Crystal	Symmetry	Case	Theory	Remark	Result
TeAsI	No. 11	free-standing 2D crystal, thickness of 3 layers	PBEsol+D3(BJ)	-	electron affinity χ 4.44 eV
CeNi2P2(100)	No. 139	slab thickness = 7.8 Å	r2SCAN	-	WF 3.66 eV
AuCu4Si	No. 12	Vac_Si^{×} center, supercell size: 24 atoms, reference: pure elements	HSE06	doubtful: it includes the strain energy of another functional's geometry	ΔEf -0.14 eV
La2Pd6B(0001)	No. 166	slab thickness = 15.4 Å	PBEsol	-	E_surf 1.01 J m-2
CrPt2Ni	P4/mmm	-	HSE06	-	bulk modulus B0 194 GPa
HfRhPdSn	No. 216	Vac_Pd^{×} center, supercell size: 32 atoms, reference: pure elements	PBEsol	-	ΔEf 0.82 eV
ZrGe	Cmcm	(010) surface, 15.1 Å film	PET-MAD-S 1.6 (machine-learned potential)	-	E_surf 1.29 J m-2
BaCa3Pd2O6	No. 5	-	PBEsol	doubtful: the cell and its end members may not have kept one structure	mixing enthalpy with respect to Immm Ba2PdO3 and Immm Ca2PdO3 35.06 meV/atom
NiTeO4	No. 14	-	r2SCAN+rVV10	-	highest spin magnetic moment among all atomic sites 1.674 μB
LaZnAl(100)	No. 44	slab thickness = 9.2 Å	r2SCAN	-	nearest-neighbor distance averaged over all atoms 2.831 Å; slab thickness between the outermost nuclei 7.142 Å; shortest interatomic distance d_min 2.643 Å
ScInGaAlO6	R3	-	r2SCAN	-	ΔHf -2.70 eV per atom
Y6In2C	No. 225	Si_C center, 1 out of 4	r2SCAN+SOC	doubtful: it includes the strain energy of another functional's geometry	energy of substitution 1.82 eV
Mg2CuNiGe2(010)	No. 72	slab thickness = 12.3 Å	MACE-MPA-0 (machine-learned potential)	-	E_surf 0.66 J m-2
Ti6PdBi	No. 200	Vac_Bi^{×} center, 32-atom supercell	r2SCAN	-	mean density of states in a window of roughly ±0.4 eV centred on EF 1.151 states/eV per atom
hexagonal HfB2	-	Nb_Hf center, 1 out of 8	r2SCAN	-	unit-cell edge length a 3.131 Å; c lattice constant 3.459 Å; average distance from the dopant site to its 12 nearest neighbors 2.495 Å; lattice volume change on a per-atom basis -0.925 %
RbAgF2(10-10)	No. 166	slab thickness = 11.8 Å	HSE06	doubtful: it includes the strain energy of another functional's geometry	E_surf 0.35 J m-2